First-principles data

According to DD-PBE0 on HSE06 geometries, a pair made of an O vacancy and S on the O site in monoclinic hafnia (charge +1, spin 1/2, on the O site with 3 Hf at a mean 2.08 Å and the O site with 3 Hf at a mean 2.08 Å, about C1 symmetry, nucleus: Hf with 7 O at 2.04 to 2.24 Å, 3.47 Å from the atom with the most spin) (remark: hardly checked against measurements for such a metal; the orbital term is left out, and may be large; the isotropic part lacks core polarization) has an isotropic hyperfine coupling constant of ¹⁷⁷Hf of 13.1 MHz and a ¹⁷⁷Hf anisotropic hyperfine parameter b (A∥ = a + 2b) of 0.46 MHz.